- Au4SnGeSb2 (Cmmm): r²SCAN (remark: doubtful) energy relative to the P2/m order -3.124 meV/atom
- C4 Nb1 W2 Zr1 (Imma), ordering with Imma symmetry, 46% of pairs unlike: SCAN+rVV10 (remark: doubtful: it includes the strain energy of another functional's geometry) energy relative to the P2/m order 0.147 meV/atom
- Co2 Lu2 Mg3 Y2 (Pm): HSE06 (remark: doubtful: it includes the strain energy of another functional's geometry) energy relative to the P2/m order -3.527 meV/atom
- Ba2SrCdTe4 (Imma), Imma order with 62% unlike pairs: HSE06 energy relative to the P2/m order 9.838 meV/atom
- Ga2 S1 Se1 (R3m), ordering with R3m symmetry, 33% of pairs unlike: RPA@r2SCAN energy relative to the P2/m order 2.881 meV/atom
- Cd2 Sr1 Te4 Y1 (Imma), ordering with Imma symmetry, 46% of pairs unlike: MACE-MPA-0 (machine-learned potential) energy relative to the P2/m order -0.749 meV/atom
- Ba4GeTeIBr (Imma), Imma order with 100% unlike pairs: vdW-DF2 energy relative to the P2/m order 4.090 meV/atom
- C4 Cr2 Nb1 Ta1 (Imma), ordering with Imma symmetry, 46% of pairs unlike: HSE06 (remark: doubtful: it includes the strain energy of another functional's geometry) energy relative to the P2/m order 19.53 meV/atom
- Cd2 Hf1 N4 Zr1 (Imma), ordering with Imma symmetry, 46% of pairs unlike: PBEsol energy relative to the P2/m order 4.921 meV/atom
- HfZrB (C2/m): optB88-vdW (remark: doubtful: it includes the strain energy of another functional's geometry) energy relative to the P2/m order -6.146 meV/atom
- Ge1 Si1 Te2 Y4 (Imma), ordering with Imma symmetry, 62% of pairs unlike: optB88-vdW (remark: doubtful: it includes the strain energy of another functional's geometry) energy relative to the P2/m order 47.27 meV/atom
- Sc4AsTeSeS (Imma), Imma order with 50% unlike pairs: AM05 (remark: doubtful: it includes the strain energy of another functional's geometry) energy relative to the P2/m order 1.043 meV/atom